elementary step (CH3C5H4)* → cyclo[C(CH2)CHCHCHCH]* + H* on the Ir(100) surface
functional: RPBE//rev-vdW-DF2
activation barrier from the adsorbed reactant: 0.67 eV

reaction Ru(CH3C(O)CC(CH3)O)(acac)* → Ru(acac)* + CH3C(O)CC(CH3)O* on Al-terminated RuAl(100), acac: acetylacetonate
functional: optB88-vdW//rev-vdW-DF2
remark: the same calculation in rev-vdW-DF2 missed its lab check
activation barrier from the adsorbed reactant: 1.20 eV

BHOC(CH3)(CHC(CH3)(O))* → BOC(CH3)(CHC(CH3)(O))* + H* on Rh(100)
functional: rev-vdW-DF2
remark: this method missed its lab check; a bond is so stretched that an adsorbate may be little more than its pieces
activation barrier from the adsorbed reactant: 0.00 eV

N2H4* → NH2NH* + H* on Mo(110) already carrying 1.7 × 10¹⁴ C6H6/cm², surface cell area 1.75 nm²
functional: r²SCAN+rVV10//rev-vdW-DF2
remark: the same calculation in rev-vdW-DF2 missed its lab check on clean surfaces' barriers
activation barrier from the adsorbed reactant: 0.48 eV
reverse activation barrier from the separately adsorbed products: 1.90 eV

Si2H6* → SiH3SiH2* + H* on Ru(0001) precovered with 11.8 F/nm², surface cell area 1.02 nm²
functional: RPBE//rev-vdW-DF2
remark: it may split as it lands; the barrier may be too high, as the path starts above the reactants' lowest state; an earlier saddle may be higher
activation barrier from the adsorbed reactant: 0.84 eV